Simulation summary

Formula	Space group	Case	Theory	Result
Sc3IrGa3Ge2	P-62m, #189	(10-10) facet, Sc-terminated, with Ge beneath	r2SCAN meta-GGA	vertical relaxation of surface scandium (negative towards the centre of the slab) -0.17 Å
BaMoF6	P-1, #2	(1-10) facet, F-terminated, with F and F beneath	r2SCAN+U	vertical relaxation of surface fluorine (negative towards the centre of the slab) -0.04 Å
SmCrS3	Pnma, #62	(101) facet, S-terminated, with Sm beneath	r2SCAN meta-GGA	vertical relaxation of surface sulfur (negative towards the centre of the slab) 0.08 Å
CdSb-type ZnSb	-	(010) facet, Zn-terminated, with Sb beneath	r2SCAN meta-GGA	vertical relaxation of surface zinc (negative towards the centre of the slab) -0.79 Å
Fe4AlSi3	P4/mmm	(001) surface, ending in half a plane of AlSi over 2 Fe	r2SCAN meta-GGA	vertical relaxation of surface aluminum (negative towards the centre of the slab) -0.07 Å; vertical relaxation of surface silicon (negative towards the centre of the slab) -0.24 Å
TiCoAs	Pnma	(100) surface, ending in Ti over Co	r2SCAN meta-GGA	vertical relaxation of surface titanium (negative towards the centre of the slab) -0.38 Å
La3TiBi5	P6_3/mcm, #193	(10-11) facet, terminated by half a layer of LaBi, with Bi beneath	r2SCAN+rVV10	vertical relaxation of surface lanthanum (negative towards the centre of the slab) -0.29 Å; vertical relaxation of surface bismuth (negative towards the centre of the slab) -0.01 Å
DyCrO4	I41/amd	(101) surface, ending in Dy over O	r2SCAN meta-GGA	vertical relaxation of surface dysprosium (negative towards the centre of the slab) -0.39 Å